amorphous indium gallium zinc oxide (In:Ga:Zn = 3:2:1 in atomic ratio) with interstitial oxygen was studied in DFT-HSE06 (remark: a learned potential made the glass; not checked against measurements; it may sooner change its charge at some sites; a lower hop is often missed), where its standard deviation over sites of the lowest single-hop barrier (charge -2, the spare oxide ion moves on) equals 0.22 eV.